Computed values

r²SCAN + a Boltzmann size-effect model gives tetragonal LaOs₂Si₂ [I4/mmm, #139] (J ∥ [010] on (101), single crystal, Fuchs-Sondheimer-type diffuse surfaces with p = 0) (remark: not checked against measurements; its bulk resistivity comes from a calculation that missed its lab check) a square-wire resistivity at 295 K and 5 nm linewidth of 80.3 uOhm cm, a square-wire resistivity at 295 K and 10 nm linewidth of 53.1 uOhm cm and a square-wire resistivity at 295 K and 20 nm linewidth of 39.3 uOhm cm.

PBE0-D3(BJ) gives the gas-phase reaction Hf(NMe2)2(OH)2 → Hf(NMe2)2(OH) + OH (remark: not checked against measurements) a reaction enthalpy for bond cleavage at 298 K of 527.8 kJ/mol and a reaction entropy at 298 K and 1 bar of 143 J/(mol K).

ωB97M-V gives the gas-phase reaction ScCl3 + H2O → ScCl2(OH) + HCl an absolute value of the TS imaginary frequency of 159 cm^-1, an O···H separation in the TS structure for the bond undergoing scission of 1.672 Å, a Sc···Cl separation in the TS structure for the bond undergoing scission of 2.643 Å, a length of the incipient Cl-H bond at the first-order saddle point of 1.351 Å and a length of the incipient Sc-O bond at the first-order saddle point of 1.912 Å.

optB88-vdW//rev-vdW-DF2 gives the surface dissociation step O₂(ad) → 2 O(ad) on rhodium(111) with a pre-existing oxygen coverage of 6.0 atoms per nm² (1.01 nm² of surface per periodic cell) (remark: not checked against measurements) a reaction energy for separately adsorbed reactants and products of -1.94 eV.